DFT results

We ran r2SCAN+rVV10 on monoclinic Pb$_3$Si$_4$Ge (Pm, monoclinic) (remark: doubtful: it includes the strain energy of another functional's geometry) and found that its ΔH$_{mix}$ relative to Pb$_3$Ge$_5$ (Pmm2) and Pb$_3$Si$_5$ (Pmm2) is 11.10 meV/atom.